First-principles data

According to GW (G₀W₀@HSE06), tetragonal GeS4Tl2Zn (#121) has a calculated direct band gap of 1.789 eV. At the PET-OMat-S (machine-learned potential) level, triclinic Ga2MgSSe2Te (#1) shows a bulk modulus K of 31 GPa.